First-principles data

Calculations on BiInSe3 (R3m) with r2SCAN+SOC (remark: The undoped crystal's own electrons and holes change the coefficient by 10 μV/K or more up to 10¹⁸ per cm³ at 600 K and up to 10¹⁹ at 900 K, and the second set's often at heavier doping and lower temperature too. Those values hang on the gap, and on giving electrons and holes the same relaxation time. r2SCAN usually makes a gap too narrow. HSE06 gives these bands a gap of 0.64 eV) yield an intrinsic thermopower at 300 K with a scattering rate proportional to the density of states of -364 uV/K, an intrinsic thermopower at 600 K with a scattering rate proportional to the density of states of -225 uV/K and an intrinsic thermopower at 900 K with a scattering rate proportional to the density of states of -161 uV/K.
With r2SCAN+U+rVV10, we obtain for VOBr (Pmmn, #59) a 1D u_rms(V) at 0 K of 0.040 angstrom, a 1D u_rms(O) at 0 K of 0.053 angstrom and a 1D u_rms(Br) at 0 K of 0.048 angstrom.
Calculations on CaMgSi2P4 (I-4, #82) with r²SCAN (remark: signs depend on the cell's orientation) yield a linear electro-optic coefficient r63 of -1.59 pm/V, a linear electro-optic coefficient r41 of -0.68 pm/V, a linear electro-optic coefficient r51 of 0.55 pm/V and a linear electro-optic coefficient r13 of -0.11 pm/V.
Calculations on Hf2Pt2InBi (I-42d, #122) (temperature: 300 K) with r²SCAN yield a grain-interior phonon thermal conductivity parallel to a at 100 nm grain size of 4.9 W/mK, a single-grain lattice thermal conductivity κl (b axis, 100 nm grain) of 4.9 W/mK and a lattice contribution to the thermal conductivity along c within one grain of size 100 nm of 4.2 W/mK.
With r2SCAN+U, we obtain for Na2NiGaF7 (Imma, #74) an energy above the hull (EAH) of 3 meV atom⁻¹ and a D_calc of 3.79 g/cc.
With r²SCAN, we obtain for L12 ScPd3 (Pm-3m, #221) an average second-order on-site IFC of Sc atoms of 93 N/m and an average second-order on-site IFC of Pd atoms of 120 N/m.
With HSE, we obtain for CsNiI3 (P63/mmc, #194) a high-frequency dielectric constant of 4.17, a refractive index (RI) of 2.04, a birefringence of 0.101, an electronic zero-frequency reflectivity R(0) of 0.117 and a high-frequency polarizability α∞ of 22.7 Å³ per formula unit.
With r²SCAN, we obtain for La2CuInS5 (Cmc21, #36) (temperature: 300 K) a lattice thermal conductivity κL of 2.0 W/mK, a kL (no isotope scattering) of 2.0 W/mK, a lattice thermal conductivity at a crystallite size of 100 nm of 1.5 W/mK, a lattice component of thermal diffusivity of 1.1 mm²/s, a volumetric specific heat at constant volume of 1.80 MJ/(m³ K) and a Cv-weighted anharmonic phonon linewidth as % of frequency of 4.0.
With r²SCAN, we obtain for orthorhombic Ag2CrO4 a cV(298 K) of 0.418 kJ/(kg K).
With r2SCAN+U, we obtain for ZnMnFe4O8 (F-43m, #216) a heat of formation of -1.77 eV/atom.
Calculations on ZnMnIn4S8 (Cm) with r2SCAN+rVV10 and PBEsol+U yield a static dielectric constant of 11.0.
With r²SCAN, we obtain for PbO2 (I41/amd) a mean phonon frequency of 294 cm-1, an equivalent Debye temperature for the first phonon frequency moment of 564 K, a maximum phonon gap of 125 cm-1, a ZPE of 54.6 meV atom⁻¹ and a cV(298 K) of 0.255 kJ/(kg K).